Calculations on La2MnPd4Ge3 in P-4m2 with DFT-r2SCAN yield a C11 of 169 GPa, a C12 of 59.5 GPa, a C13 of 101 GPa, a C33 of 145 GPa, a C44 of 41.8 GPa and a C66 of 16.3 GPa. With r²SCAN+rVV10, we obtain for C12H8F12I2N2 in P-1, triclinic a Pugh's ductility index (B/G) of 2.91, a longitudinal wave velocity of 2.68 km s⁻¹, a vt of 1.30 km s⁻¹, an average speed of sound of 1.46 km s⁻¹, a Debye temperature of 189 K and a minimum lattice contribution to the thermal conductivity of 0.55 W/m·K. Calculations on Pr2O2Te in I4/mmm with DFT-r2SCAN yield a G-modulus of 37.2 GPa, a tensile modulus of 95.9 GPa, a negative ratio of transverse to axial strain of 0.29, a ρ of 6.68 g cm⁻³, a bulk modulus (K) of 74.9 GPa and a universal anisotropy index A^U of 1.1. Calculations on CsCuRhF6 in Imma with DFT-r2SCAN yield a C44 of 1.7 GPa, a C55 of 29.8 GPa and a C66 of 17.8 GPa.